First-principles data

A surface Hf atom (bonded to 6 O, and to N of the adsorbate; 1.8 Å below the adsorbate-free surface's top heavy atom) beside the adsorbed product of the step O-H* + Ta(NMe2)5 → O-Ta(NMe2)4* + HNMe2 on hydroxyl-covered m-HfO2(-111) with terminal OH at 2.3/nm², bridging OH at 2.3/nm² and H2O at 2.3/nm² (coverage 0.76 per nm²) was studied in r²SCAN on r²SCAN+rVV10 geometries (remark: the product may have lower forms), where its ground-state q_Bader(Hf) equals 2.64 e and its final-state partial charge on Hf from Bader analysis, including the charge of the core hole equals 2.75 e.